DFT results

Calculations on a Pca2_1 HfO₂ (100) slab in vacuum (6 cation layers) (polar axis c, 1×2 cell, bare, doped with 1 La for Hf and 1 interstitial H per 51 Å² cell, dopants in the middle layers) with r²SCAN+rVV10 (remark: not checked against measurements; the doped film is only metastable) yield a mean CN_eff(La) of 6.8, an average nearest-neighbor bond length of La of 2.388 Å, an average atoms-in-molecules (AIM) charge on lanthanum of 2.16 e, a shortest d(La–H) of 2.61 Å and a mean bond-vector change far from the dopant atoms of 0.07 Å.
With r²SCAN+rVV10, we obtain for a free-standing (101) film of 6 cation layers cut from tetragonal (P42/nmc) Hf0.5Zr0.5O2 (indexed on a 3.6 × 3.6 × 5.2 Å cell, Hf and Zr in alternate planes, bare, doped with 2 La for Hf and 1 O vacancy per 45 Å² cell, dopants in the outermost cation layer) (remark: not checked against measurements; the doped film is only metastable) a mean CN_eff(La) of 6.4, an average nearest-neighbor bond length of La of 2.423 Å, an average atoms-in-molecules (AIM) charge on lanthanum of 2.15 e, a La–La NN distance of 3.57 Å, a distance from the O vacancy to the nearest La atom of 4.14 Å and a mean bond-vector change far from the dopant atoms of 0.02 Å.